With r²SCAN+rVV10 with HSE06 band edges, we obtain for Mo on V's site in beta-V2O5 (space group P21/m) (site 2e at 0.74 0.25 0.22, in equilibrium with the phases into which the crystal would decompose) (remark: further charges may be stable) a defect formation energy at the valence band maximum (q = +1) of -2.28 eV.
With r²SCAN with HSE06 band edges, we obtain for the point defect Vac_O in Ba2ZnSi2O7 (space group C2/c, monoclinic) (Wyckoff site 8f, x = 0.2, y = 0.16, z = 0.76, optimal growth conditions for forming this defect) (remark: further charges may be stable) a defect formation energy at the valence band maximum (q = +2) of -3.56 eV and a defect formation energy at the valence band maximum (q = +1) of -0.57 eV.
Calculations on the point defect B_i in orthorhombic PrBO3 (growth conditions giving the lowest defect formation energy) with r²SCAN with HSE06 band edges (remark: further charges may be stable) yield a defect formation energy at the valence band maximum (q = +3) of -7.23 eV, a defect formation energy at the valence band maximum (q = +2) of -3.54 eV and a defect formation energy at the valence band maximum (q = +1) of 0.14 eV.
Calculations on Fe on Zr's site in tetragonal SrZrO3 (space group I4/mcm) (in the growth that favours it most) with r²SCAN with HSE06 band edges (remark: further charges may be stable; The perfect crystal gains by a distortion that a defect or a carrier set off in another calculation, so it is probably unstable at 0 K, and these numbers are for the undistorted form) yield a defect formation energy at the valence band maximum (q = +2) of -1.93 eV, a defect formation energy at the valence band maximum (q = +1) of -1.05 eV and a defect formation energy at the valence band maximum (q = 0) of 0.83 eV.
With r²SCAN with HSE06 band edges, we obtain for the point defect Zr_La in La3SbO3 (space group C2/m, monoclinic) (4i, frac. coords. 0.13 0 0.9, growth conditions minimizing the defect's E_form) (remark: further charges may be stable) a defect formation energy at the valence band maximum (q = +1) of 0.53 eV.
With r²SCAN with HSE06 band edges, we obtain for the point defect Sb_Sn in dolomite-type CaSn(BO3)2 (growth conditions giving the lowest defect formation energy) a defect formation energy at the valence band maximum (q = 0) of 1.32 eV.
With r²SCAN with HSE06 band edges, we obtain for the point defect Co_Hf in polar orthorhombic HfO2 (space group Pca2_1, orthorhombic) (growth conditions giving the lowest defect formation energy) a defect formation energy at the valence band maximum (q = +3) of 0.52 eV, a defect formation energy at the valence band maximum (q = +2) of 0.64 eV, a defect formation energy at the valence band maximum (q = +1) of 1.43 eV, a defect formation energy at the valence band maximum (q = 0) of 2.56 eV, a defect formation energy at the valence band maximum (q = -1) of 4.07 eV and a defect formation energy at the valence band maximum (q = -2) of 6.46 eV.
Calculations on the point defect O_i in brookite (TiO2) (growth conditions giving the lowest defect formation energy) with r²SCAN with HSE06 band edges (remark: further charges may be stable) yield a defect formation energy at the valence band maximum (q = +4) of -0.85 eV, a defect formation energy at the valence band maximum (q = +3) of -0.40 eV and a defect formation energy at the valence band maximum (q = +2) of 0.55 eV.
With r²SCAN with HSE06 band edges, we obtain for the point defect Vac_Mg in ilmenite-type MgSiO3 (growth conditions giving the lowest defect formation energy) a defect formation energy at the valence band maximum (q = +4) of 1.94 eV.
With r²SCAN with HSE06 band edges, we obtain for the point defect C_O in Ba2TiO4 (space group P2_1/c, monoclinic) (4e site at (0.14, 0.68, 0.64), most favorable growth conditions for the defect) (remark: further charges may be stable) a defect formation energy at the valence band maximum (q = +4) of -7.92 eV, a defect formation energy at the valence band maximum (q = +3) of -5.01 eV, a defect formation energy at the valence band maximum (q = +2) of -2.36 eV and a defect formation energy at the valence band maximum (q = +1) of 0.44 eV.
Calculations on Mn on Mg's site in MgNH (space group P6/m) (site 6j at 0.07 0.43 0, in equilibrium with the phases into which the crystal would decompose) with r²SCAN with HSE06 band edges yield a defect formation energy at the valence band maximum (q = +3) of -0.63 eV, a defect formation energy at the valence band maximum (q = +2) of -0.99 eV, a defect formation energy at the valence band maximum (q = +1) of -0.42 eV and a defect formation energy at the valence band maximum (q = 0) of 1.10 eV.
With r²SCAN with HSE06 band edges, we obtain for the point defect Nb_Al in Sr4AlNbO8 (space group P2_1/c, monoclinic) (growth conditions giving the lowest defect formation energy) (remark: further charges may be stable) a defect formation energy at the valence band maximum (q = +2) of -6.67 eV.
With r²SCAN with HSE06 band edges, we obtain for the point defect O_i in Ba3(VO)2(PO4)4 (space group P-1, triclinic) (chemical potentials set by the host's decomposition products) a defect formation energy at the valence band maximum (q = +2) of 0.89 eV.
Calculations on the point defect Cl_F in Sn3F8 (space group P2_1/c, monoclinic) (4e site at (0.31, 0.04, 0.14), most favorable growth conditions for the defect) with r²SCAN+rVV10 with HSE06 band edges (remark: further charges may be stable) yield a defect formation energy at the valence band maximum (q = +2) of -1.57 eV and a defect formation energy at the valence band maximum (q = +1) of -0.88 eV.
With r²SCAN+rVV10 with HSE06 band edges, we obtain for the point defect Li_Mo in 2H-MoS2 (growth conditions giving the lowest defect formation energy) a defect formation energy at the valence band maximum (q = -2) of 5.08 eV and a defect formation energy at the valence band maximum (q = -3) of 6.51 eV.
With r²SCAN+rVV10 with HSE06 band edges, we obtain for the point defect S_i in Cd5TeS4 (space group I-4m2, tetragonal) (growth conditions giving the lowest defect formation energy) (remark: further charges may be stable) a defect formation energy at the valence band maximum (q = +2) of 1.17 eV.